Calculated properties

the reaction CH3CH2I* → CH2CH2I* + H* on Ir(111) precovered with 1.9 (Cp) per nm², 1.61 nm² cell | r²SCAN+rVV10//rev-vdW-DF2 (remark: not checked against measurements; the layer has a lower arrangement that the search missed) | energy of reaction with all species adsorbed separately -0.32 eV
the reaction Ti(CH3)2Cp2* → Ti(cyclo[CCHCHCHCH])(CH3)2(Cp)* + H* on N/Ti-terminated TiN(100) | r²SCAN+rVV10//rev-vdW-DF2 (remark: this method puts whole depositions too far uphill) | energy of reaction with all species adsorbed separately 0.03 eV
CO<sub>2</sub>* dissociating to CO* + O* on Al/Cu-terminated θ-CuAl<sub>2</sub>(101) | RPBE//rev-vdW-DF2 (remark: not checked against measurements) | energy of reaction with all species adsorbed separately -0.48 eV
reaction Zr(CH3)* → Zr* + CH3* on Al-terminated D023-ZrAl3(110) | r²SCAN+rVV10//rev-vdW-DF2 (remark: this method puts whole depositions too far uphill) | energy of reaction with all species adsorbed separately 0.41 eV
the reaction HfCp(NH)* → Hf(Cp)* + NH* on Hf/N-terminated HfN(100) | rev-vdW-DF2 (remark: this method puts whole depositions too far uphill) | energy of reaction with all species adsorbed separately 2.10 eV
SiI<sub>3</sub>OH* → SiI<sub>3</sub>* + OH* on Si-terminated Mo<sub>5</sub>Si<sub>3</sub>(110) | r²SCAN+rVV10//rev-vdW-DF2 (remark: not checked against measurements; an adsorbed state has a lower form, perhaps behind a barrier) | energy of reaction with all species adsorbed separately -0.93 eV
(0001)-oriented α-Al<sub>2</sub>O<sub>3</sub> with a hydroxylated surface, 15.3 bridge-bonded OH per nm², reaction O-SiMe3* + WF6 → O-WF5* + SiMe3F (inhibitor's displacement; following O-H* + SiMe3(NMe2) → O-SiMe3* + HNMe2; the grafted Si is bonded to one O of the surface), surface cell area 1.37 nm² | RPBE//r²SCAN+rVV10 (remark: not checked against measurements; other bonds change too) | overall reaction energy, from separated reactants to separated products -1.29 eV
borophosphosilicate glass (Si<sub>28</sub>B<sub>6</sub>P<sub>4</sub>O<sub>75</sub>, B:P:Si = 3:2:14), reaction B-O + CH3OH → B-OCH3 + H-O of one molecule with one B-O bond, one typical site, d(B–O) = 1.36 Å, ∠B–O–Si = 139°, attacked B coordination 3 O, leaving O coordination 1 B + 1 Si | rev-vdW-DF2 on r²SCAN+rVV10 geometries (remark: the same calculation in r2SCAN+rVV10 missed its lab check on reaction energies; the glass is a bond-switching model) | Δ<sub>r</sub>E relative to the infinitely separated molecule and glass, negative if exoergic -0.06 eV